formula & space group & case & method & remark & result \\
\hline
monoclinic HfO2 & P21/c & interstitial Co, charge 0, spin 1/2, about C1 symmetry, nucleus: Hf with 7 O at 2.10 to 2.26 Å and 1 Co at 2.75 Å, 2.75 Å from the atom with the most spin & HSE06 & hardly checked against measurements for such a metal; the orbital term is left out, and may be large; the isotropic part lacks core polarization & principal component of A(¹⁷⁷Hf) with the smallest absolute value 1.13 MHz; hafnium-177 hyperfine interaction tensor eigenvalue with the middle absolute value -1.89 MHz; hafnium-177 hyperfine interaction tensor eigenvalue farthest from zero -14.0 MHz \\
As–N bond in gas-phase AsN & - & parent molecule: arsenic mononitride & B2GP-PLYP-D3(BJ)//ωB97X-D3(BJ) & not checked against measurements & BDE at 0 K 4.88 eV \\
N2H4 on Ru(0001) in the presence of preadsorbed EtCp (1.3 ligands/nm²) & - & A = 1.59 nm² & RPBE//rev-vdW-DF2 & the same calculation in rev-vdW-DF2 missed its lab check on clean surfaces; the clean surface's cell may differ in width & change in adsorption energy relative to the clean surface (positive = weaker binding) 0.27 eV \\
V_O–N complex near the a-Al2O3/a-InGaZn4O7 interface & - & 0.1 Å from interface 1 on the amorphous Al2O3 side & r2SCAN & one site in one model; one charge is only metastable; the glass itself may hold the carrier; a lower electronic state wasn't relaxed; includes a wider rearrangement of the stack; the same calculation in HSE06 missed its lab check & (+3/+2) charge transition level above the VBM of amorphous InGaZn4O7 -0.23 eV \\